formula  space group  functional  frequency of the lowest Γ-point optical mode (negative values denote imaginary frequencies) [cm^-1]
NbVSe5  Pnma  DFT (PBEsol)  -65.98
Pb$_3$SnS$_4$  P4/mmm, tetragonal  HSE06 hybrid DFT  -103.6